{"compound": "CaCl2I2Rb2", "space_group": "#139", "method": "SevenNet-0 (machine-learned potential)", "cell volume per atom [Å3/atom]": 39.4}
{"compound": "C2Ga2HfSc3", "space_group": "#156", "method": "LDA", "cell volume per atom [Å3/atom]": 16.0}
{"compound": "Nb3IrPt2", "space_group": "P4/mmm", "method": "PBEsol", "cell volume per atom [Å3/atom]": 15.8}
{"compound": "Ag3PtSc4", "space_group": "#123", "method": "PBEsol", "cell volume per atom [Å3/atom]": 18.8}
{"compound": "Al6HfOs3Ti2", "space_group": "#44", "method": "r2SCAN", "cell volume per atom [Å3/atom]": 14.8}
{"compound": "InNSc2Y", "space_group": "#123", "method": "HISS", "cell volume per atom [Å3/atom]": 19.1}
{"compound": "GeSSc2", "space_group": "#166", "method": "r2SCAN", "cell volume per atom [Å3/atom]": 19.5}
{"compound": "C2SiSn", "space_group": "#8", "method": "LDA", "cell volume per atom [Å3/atom]": 12.8}
{"compound": "BC2Hg2", "space_group": "#139", "method": "optB88-vdW", "cell volume per atom [Å3/atom]": 14.5}
{"compound": "HfMoTi2", "space_group": "#71", "method": "MS0", "cell volume per atom [Å3/atom]": 17.7}
{"compound": "BBi5Ga3In", "space_group": "#160", "method": "rMS-RPBEl", "cell volume per atom [Å3/atom]": 31.6}
{"compound": "GeSc4Si3Ti4", "space_group": "#107", "method": "PBEsol", "cell volume per atom [Å3/atom]": 17.7}